Simulation summary

crystal, case, method, remark, nuclear quadrupole coupling constant C_Q of ¹⁷O [MHz]
InGaZnO4 in the amorphous phase, "O atom (bonded to 4 In; 3.12 Å from the defect) at interstitial H (charge -1; as H on metal; nearest metals Ga at 1.8 Å, In at 2.0 Å, Ga at 2.9 Å, In at 2.9 Å and In at 3.0 Å)", LAK on r²SCAN geometries, such values missed their lab check; a learned potential made the glass; usually not the lowest form at this charge, -2.02